[HSE06] CdAu2SiSe4 (Pmn2_1): volume = 26.6 Å³ per atom
[PBEsol] filled skutterudite Ru4NdSb12: density of states within about 0.4 eV of the Fermi level = 0.816 states/eV per atom, spin polarisation near the Fermi level = 31.39 %, largest spin moment on one atom = 3.165 μB
[HSE06] Zn2Pb3S2Te3 (Cm), (010) surface, 8.2 Å thick film: computed smallest direct gap = 1.622 eV
[r²SCAN] Ga2AgPt2 (P4/mbm): formation energy = -0.52 eV per atom
[PBEsol] Ba2As (Fm-3m): formation energy = -0.91 eV per atom
[vdW-DF3-opt1] Li2TeCl6 (P-31m) (remark: doubtful: it includes the strain energy of another functional's geometry): formation energy = -1.34 eV per atom
[SG4] Al4Cu2Ti (R3m), (11-20) surface, 5.6 Å thick film: work function = 3.96 eV
[r²SCAN] PdPt2Ge4 (R-3m), (11-20) surface, 7.9 Å thick film: mean distance to the nearest neighbour = 2.475 Å, distance between the film's outermost nuclei = 6.447 Å, shortest distance between two atoms = 2.401 Å
[LDA] Pt2La3Ge4 (C2/m), lutetium substituting for lanthanum (site 2 of 2), 16.7% Lu doping: density of states within about 0.4 eV of the Fermi level = 0.535 states/eV per atom
[PBEsol] NbAgRb2Se4 (Fddd), (100) surface, 4.5 Å thick film: work function = 3.59 eV
[PET-OMat-S (machine-learned potential)] Ni2Co (P-3m1): formation energy = 0.00 eV per atom
[PBEsol] Al2Ti5CN2 (R-3m), zirconium substituting for titanium (next to 6 N), 1 out of 20: density of states within about 0.4 eV of the Fermi level = 0.435 states/eV per atom
[r²SCAN] Ni6Ge2Si (P-62m): computed band gap = 0.00 eV
[HSE06] Hg2SiGeS2 (Pc): computed band gap = 0.00 eV
[vdW-DF2] Zn2MgS2Se (Imm2), (010) surface, 11.8 Å thick film: electron affinity = 3.89 eV
[rVV10] Ge2PtS2Te2 (C2/m), free-standing 2D crystal, 1L nanosheet: ionization energy = 5.99 eV
[PBEsol] IrCa4O6 (R-3c), iron substituting for iridium, 1 out of 4: computed gap between filled and empty levels = 0.000 eV
[r²SCAN] Al2CuRu3 (P-3m1), (11-20) surface, 6.3 Å thick film: work function = 4.75 eV
[PET-OMat-S (machine-learned potential)] SnY2N (P6_3/mmc): bulk modulus = 90 GPa
[r2SCAN+SOC] Pd2La3Si2N3 (I4/mmm), aluminum substituting for silicon, 1 out of 10: substitution energy = 0.22 eV
[HSE06] Nb4AlGeC2 (P-6m2), Bi substituting for Ge, 25% Bi: density of states within about 0.4 eV of the Fermi level = 0.323 states/eV per atom
[HSE06] Ga2ZnCuLa (I-4m2), (100) surface, 4.3 Å thick film (remark: doubtful: it includes the strain energy of another functional's geometry): surface energy = 1.29 J/m²
[r2SCAN+D3(BJ)-ATM] AlCu2 (I4_1/amd), (001) surface, 11.1 Å thick film: surface energy = 1.83 J/m²
[r2SCAN+D3(BJ)] SnNbS2Se2 (P-3m1): lattice constant a = 3.582 Å, lattice constant c = 12.10 Å